DFT-PBE predicts that ordered In₀.₅Ga₀.₅As₀.₅Sb₀.₅ (#156) has a formation energy of -0.20 eV per atom.
PET-OMat-S (machine-learned potential) predicts that MoW₂NbSe₈ (#25) (remark: doubtful: it includes the strain energy of another functional's geometry) has a formation energy of -0.65 eV per atom.
DFT-PBE predicts that ordered HfTa₀.₅Nb₀.₅C₂ (#74) (Imma order with 62% unlike pairs) has a formation energy of -0.85 eV per atom.
r2SCAN+SOC predicts that AuCs₂SbCl₆ (#123) (remark: doubtful: it includes the strain energy of another functional's geometry) has a formation energy of -1.34 eV per atom.
DFT-PBE gives FePb₂I₆ (#225) (remark: doubtful: it includes the strain energy of another functional's geometry) a formation energy of -0.26 eV per atom.
MACE-MPA-0 (machine-learned potential) gives VReS₃Te (#31) (remark: doubtful: it includes the strain energy of another functional's geometry) a formation energy of -0.46 eV per atom.
WC gives Cu₂NiRu (#123) (remark: doubtful: it includes the strain energy of another functional's geometry) a formation energy of 0.32 eV per atom.
DFT-PBE gives ordered Sc₀.₂₅In₀.₅Al₀.₂₅N (#69) a formation energy of -0.47 eV per atom.
DFT-PBE predicts that Co₃NaC (#38) has a formation energy of 0.33 eV per atom.
WC predicts that MnFePd3Ni3 (P-4m2) (remark: doubtful: it includes the strain energy of another functional's geometry) has a formation energy of -0.06 eV per atom.
WC predicts that Pt₂Fe₅Os (#65) (remark: doubtful: it includes the strain energy of another functional's geometry) has a formation energy of 0.01 eV per atom.
DFT-PBE predicts that Al₃Zr₃C₅ (#194) (remark: doubtful: it includes the strain energy of another functional's geometry) has a formation energy of -0.61 eV per atom.
DFT-PBEsol gives WTiO₅ (#6) a formation energy of -2.47 eV per atom.
DFT (LDA) gives ZnMgAsCl (#156) a formation energy of -0.54 eV per atom.
DFT-PBE gives Ge₂Ga₂Se₅ (#164) (remark: doubtful: it includes the strain energy of another functional's geometry) a formation energy of -0.32 eV per atom.
r2SCAN+SOC gives ordered W₀.₁₂₅Mo₀.₈₇₅N (#156) a formation energy of -0.48 eV per atom.
DFT (r2SCAN) predicts that Hg₄As (#166) (remark: doubtful: it includes the strain energy of another functional's geometry) has a formation energy of 0.26 eV per atom.
SCAN gives MnPTe₃ (#12) (remark: doubtful: it includes the strain energy of another functional's geometry) a formation energy of -0.08 eV per atom.
MACE-MPA-0 (machine-learned potential) predicts that ZrSrO₂ (#160) has a formation energy of -2.60 eV per atom.
DFT (LDA) gives GeSe (#194) (remark: doubtful: it includes the strain energy of another functional's geometry) a formation energy of -0.15 eV per atom. Experiment gives GeSe (Pnma) a formation enthalpy of -50.3 kJ/mol (298.15 K).
DFT-PBE predicts that CaPbHf2O6 (P4/mmm) (remark: doubtful) has a formation energy of -2.82 eV per atom.
vdW-DF-C09 gives PtWSe₄ (#156) a formation energy of -0.25 eV per atom.
DFT (r2SCAN) predicts that W2SeTe3 (P-6m2) (P3m1 order with 0% unlike pairs) (remark: doubtful: it includes the strain energy of another functional's geometry) has a formation energy of -0.17 eV per atom.
DFT-PBEsol gives SnIn₂SiO₇ (#8) a formation energy of -1.95 eV per atom.
DFT-PBE predicts that NiSiAs (#216) has a formation energy of -0.08 eV per atom.
DFT-PBE gives PtWSi (#38) a formation energy of 0.02 eV per atom.
DFT (r2SCAN) predicts that ordered Ba₀.₅Sr₀.₅ZrO₃ (#65) has a formation energy of -3.58 eV per atom.
MACE-MPA-0 (machine-learned potential) predicts that CoRuSi4 (I41/amd) has a formation energy of -0.37 eV per atom.
vdW-DF-C09 gives SnZrPb₂O₆ (#225) (remark: doubtful: it includes the strain energy of another functional's geometry) a formation energy of -2.15 eV per atom.
revTPSS gives PbZnCu₂O₄ (#164) (remark: doubtful: it includes the strain energy of another functional's geometry) a formation energy of -0.60 eV per atom.
DFT-PBEsol gives Mo₂WTaP₄ (#25) (remark: doubtful: it includes the strain energy of another functional's geometry) a formation energy of -0.75 eV per atom.
DFT (LDA) gives ordered Zn₀.₂₅Hg₀.₇₅Se₀.₁₂₅S₀.₁₂₅Te₀.₇₅ (#160) (remark: doubtful: it includes the strain energy of another functional's geometry) a formation energy of -0.22 eV per atom.